Calculated properties

We ran r2SCAN+rVV10 with HSE06 band edges on the ZnSe(100)/InGaN2(100) [wurtzite (11-20)] heterointerface and found that its valence band discontinuity ΔEv (positive if higher in ZnSe) is -0.281 eV and its conduction band discontinuity ΔEc (positive if higher in ZnSe) is 0.466 eV.